First-principles data

1. Sc3Pt2Au3 [#189]: DFT (r2SCAN) σ_abs/V for a small spherical nanoparticle in water at λ = 400–700 nm 19 μm²/μm³, σ_abs/V for a small spherical nanoparticle in water at λ = 700–1350 nm 6.3 μm²/μm³
2. ScCu2Ga2 [#71]: DFT (r2SCAN) σ_abs/V for a small spherical nanoparticle in water at λ = 400–700 nm 18 μm²/μm³, σ_abs/V for a small spherical nanoparticle in water at λ = 700–1350 nm 5.5 μm²/μm³
3. ThPtAl [P-62m]: DFT (r2SCAN) σ_abs/V for a small spherical nanoparticle in water at λ = 400–700 nm 15 μm²/μm³, σ_abs/V for a small spherical nanoparticle in water at λ = 700–1350 nm 3.9 μm²/μm³
4. Mg4RuIrSi2 [#187]: DFT (r2SCAN) σ_abs/V for a small spherical nanoparticle in water at λ = 400–700 nm 16 μm²/μm³, σ_abs/V for a small spherical nanoparticle in water at λ = 700–1350 nm 4.8 μm²/μm³
5. YBi5 [#65]: r2SCAN+rVV10 σ_abs/V for a small spherical nanoparticle in water at λ = 400–700 nm 11 μm²/μm³, σ_abs/V for a small spherical nanoparticle in water at λ = 700–1350 nm 2.8 μm²/μm³
6. Ti6GaAs2 [#189]: DFT (r2SCAN) σ_abs/V for a small spherical nanoparticle in water at λ = 400–700 nm 15 μm²/μm³, σ_abs/V for a small spherical nanoparticle in water at λ = 700–1350 nm 3.8 μm²/μm³
7. Sc3SiN [#221]: DFT (r2SCAN) σ_abs/V for a small spherical nanoparticle in water at λ = 400–700 nm 17 μm²/μm³, σ_abs/V for a small spherical nanoparticle in water at λ = 700–1350 nm 5.6 μm²/μm³
8. Sc3Pd3Al2 [P63/mcm]: DFT (r2SCAN) σ_abs/V for a small spherical nanoparticle in water at λ = 400–700 nm 21 μm²/μm³, σ_abs/V for a small spherical nanoparticle in water at λ = 700–1350 nm 5.9 μm²/μm³
9. Cu3Ag5 [#99]: DFT (r2SCAN) σ_abs/V for a small spherical nanoparticle in water at λ = 400–700 nm 35 μm²/μm³, σ_abs/V for a small spherical nanoparticle in water at λ = 700–1350 nm 0.63 μm²/μm³
10. La4MgAl2 [#166]: DFT (r2SCAN) σ_abs/V for a small spherical nanoparticle in water at λ = 400–700 nm 15 μm²/μm³, σ_abs/V for a small spherical nanoparticle in water at λ = 700–1350 nm 5.0 μm²/μm³
11. Hf6PdSe2 [#189]: DFT (r2SCAN) σ_abs/V for a small spherical nanoparticle in water at λ = 400–700 nm 14 μm²/μm³, σ_abs/V for a small spherical nanoparticle in water at λ = 700–1350 nm 4.0 μm²/μm³
12. BaTa2Nb2O6 [#123]: DFT (r2SCAN) σ_abs/V for a small spherical nanoparticle in water at λ = 400–700 nm 15 μm²/μm³, σ_abs/V for a small spherical nanoparticle in water at λ = 700–1350 nm 6.1 μm²/μm³
13. SrPt4Ge2 [#136]: DFT (r2SCAN) σ_abs/V for a small spherical nanoparticle in water at λ = 400–700 nm 17 μm²/μm³, σ_abs/V for a small spherical nanoparticle in water at λ = 700–1350 nm 5.1 μm²/μm³
14. Ca2Rh5Ga2Ge [P4/mbm]: DFT (r2SCAN) σ_abs/V for a small spherical nanoparticle in water at λ = 400–700 nm 18 μm²/μm³, σ_abs/V for a small spherical nanoparticle in water at λ = 700–1350 nm 6.0 μm²/μm³
15. CaMg6Ga6 [Immm]: DFT (r2SCAN) σ_abs/V for a small spherical nanoparticle in water at λ = 400–700 nm 10 μm²/μm³, σ_abs/V for a small spherical nanoparticle in water at λ = 700–1350 nm 1.8 μm²/μm³
16. Ba3Au2Ga2 [Immm]: DFT (r2SCAN) σ_abs/V for a small spherical nanoparticle in water at λ = 400–700 nm 28 μm²/μm³, σ_abs/V for a small spherical nanoparticle in water at λ = 700–1350 nm 6.6 μm²/μm³
17. InHf3N2 [#194]: DFT (r2SCAN) σ_abs/V for a small spherical nanoparticle in water at λ = 400–700 nm 16 μm²/μm³, σ_abs/V for a small spherical nanoparticle in water at λ = 700–1350 nm 3.8 μm²/μm³
18. La3SnN [#194]: r2SCAN+rVV10 σ_abs/V for a small spherical nanoparticle in water at λ = 400–700 nm 17 μm²/μm³, σ_abs/V for a small spherical nanoparticle in water at λ = 700–1350 nm 7.5 μm²/μm³
19. Sc6Sb3As2Se [C2/m]: DFT (r2SCAN) σ_abs/V for a small spherical nanoparticle in water at λ = 400–700 nm 12 μm²/μm³, σ_abs/V for a small spherical nanoparticle in water at λ = 700–1350 nm 5.6 μm²/μm³
20. Sc12Ni6Bi [#204]: DFT (r2SCAN) σ_abs/V for a small spherical nanoparticle in water at λ = 400–700 nm 16 μm²/μm³, σ_abs/V for a small spherical nanoparticle in water at λ = 700–1350 nm 5.6 μm²/μm³
21. CaZnGa [#194]: DFT (r2SCAN) σ_abs/V for a small spherical nanoparticle in water at λ = 400–700 nm 27 μm²/μm³, σ_abs/V for a small spherical nanoparticle in water at λ = 700–1350 nm 3.7 μm²/μm³
22. Y3Mg3ZnAl2 [#189]: DFT (r2SCAN) σ_abs/V for a small spherical nanoparticle in water at λ = 400–700 nm 19 μm²/μm³, σ_abs/V for a small spherical nanoparticle in water at λ = 700–1350 nm 4.9 μm²/μm³
23. Mg8NiIn2 [Immm]: DFT (r2SCAN) σ_abs/V for a small spherical nanoparticle in water at λ = 400–700 nm 8.9 μm²/μm³, σ_abs/V for a small spherical nanoparticle in water at λ = 700–1350 nm 3.5 μm²/μm³
24. Ti2Rh2Zn [#71]: DFT (r2SCAN) σ_abs/V for a small spherical nanoparticle in water at λ = 400–700 nm 10 μm²/μm³, σ_abs/V for a small spherical nanoparticle in water at λ = 700–1350 nm 5.3 μm²/μm³